1. MoPd$_{12}$Au$_{3}$ in P4/mmm, Au-site Li (site 2 of 2), 1 out of 6: GGA-PBEsol a-axis length 3.897 Å, c-axis length 15.66 Å, avg. dopant–NN distance (12 neighbors) 2.757 Å, change in average atomic volume -0.822 %
2. Ti5ZnSb2 in I4/mcm, (100) surface, 10.4 Å film: SOGGA workfunction 4.19 eV